Formula; Symmetry; System; Method; Result
wurtzite indium monoarsenide (10-10); P6_3mc; t_film = 3.7 Å; GGA-PBEsol; "average nearest-neighbor distance 2.598 Å; distance between the top and bottom atomic planes of the slab 2.022 Å; minimum interatomic distance 2.598 Å"
SnSi7C8; Pm; neutral H interstitial, 32-atom cell; GGA-PBE; largest host-atom relaxation distance 0.192 Å
CSi3 (11-20); P3m1; t_film = 5.1 Å; GGA-PBE; density of electronic states g(E) within roughly 0.2 eV on either side of the Fermi level 0.485 states/eV per atom
Ag2GaSn; P-6m2; -; PET-OMAD-S (machine-learned potential); formation energy per atom 0.05 eV/atom
TaSTe; I-4m2; -; GGA-PBEsol; formation energy per atom -0.70 eV/atom
HfSeTe; -; niobium substitutional on hafnium (NbHf) in a sheet, with 8.33% niobium; GGA-PBE; density of electronic states g(E) within roughly 0.4 eV on either side of the Fermi level 0.278 states/eV per atom
Al2B4PN5; C222; -; MACE-MPA-0 (machine-learned potential); atomic volume 8.5 Å^3/atom
ZrTa2C3; P-3m1; nitrogen substitutional on carbon (NC) (site 2 of 4), 1 in every 18 substituted; r²SCAN; ΔE_sub -1.45 eV